| formula | symmetry | system | theory | BEEF-vdW energy relative to the lower-energy structure reported in its trial [meV/atom] |
|---|---|---|---|---|
| MoIr | P4/mmm | compare: structure | BEEF-vdW against the same structure relaxed again | 28 |